formula & space group & theory & aggregate compressional wave velocity VP [km s⁻¹] & transverse acoustic velocity vT in polycrystalline form [km s⁻¹] & ΘD (elastic) [K] \\
\hline
ordered In0.5Ga0.5Sb & No. 46 & SevenNet-0 (machine-learned potential) & 3.174 & 1.558 & 162.0 \\